Calculated properties

## Mg₄Y₂C₃Se [P2₁/m, No. 11]
r2SCAN meta-GGA results
net magnetic moment: 0.00 μB/atom

## K2Hg(TeO3)2 [P-1], (010) surface
r2SCAN meta-GGA results
ionization energy: 5.39 eV

## HBO₂ [P3₂, No. 145]
r2SCAN+rVV10 results
density: 2.74 g/cm³
energy above competing phases: 68 meV/atom
cohesive energy: 5.55 eV/atom
lab value: HBO2 (cubic, P-43n): density 2.487 g/cm³ (single crystal)

## CoTa₂B₂ (301) [P4/mbm, No. 127]
DFT (PBEsol) results
surface energy: 3.45 J/m2

## GeTcO₄ [P2₁/c, No. 14]
HSE06 hybrid DFT results
largest atomic moment: 1.70 μB
magnetisation: 0.00 T
lead of parallel spins over the best other order: -100 meV per magnetic atom

## Al₂GaMnTi₄ (110) [Pmmm, No. 47]
r2SCAN meta-GGA results
surface energy: 1.71 J/m2

## Ru2VO5 [Cmcm]
r2SCAN+U results
largest atomic moment: 1.40 μB
magnetisation: 0.00 T
size of the spin polarisation at Fermi level: 0.00 %
lead of parallel spins over the best other order: -60 meV per magnetic atom

## FeF₄ [I4₁md, No. 109]
HSE06 hybrid DFT results
formation energy: -2.06 eV/atom